Calculated properties

At the r2SCAN level, TmFe2Ge2 (space group I4/mmm) (remark: metallic, and in good metals electrons carry most of the heat) shows a Pugh's ratio B/G of 2.07, a speed of longitudinal sound waves of 4.71 km s⁻¹, a shear wave velocity of 2.55 km s⁻¹, a v_m of 2.85 km s⁻¹, a Θ_D of 334 K and a minimum lattice thermal conductivity of 0.85 W/m-K.
At the r2SCAN level, Hf2NbIn (space group P4/mmm) shows a formation energy from the elements of -0.18 eV/atom.
According to r2SCAN, rhombohedral yttrium nitride Y₅N (space group No. 166) has a density of 4.67 g cm⁻³.
At the r²SCAN+rVV10 shifted to the HSE06 gap level, triclinic C₁₈H₁₄O₂S₂ (space group No. 2) shows a refractive index n (λ → ∞) of 2.70, a high-frequency dielectric constant of 7.28, a birefringence in the long-wavelength limit of 2.311, a double refraction for 589 nm light of 1.459, a lowest photon energy with direct absorption coefficient α_dir ≥ 1 μm⁻¹ of 1.60 eV and a calculated absorption threshold measured from the band-gap energy of 0.31 eV.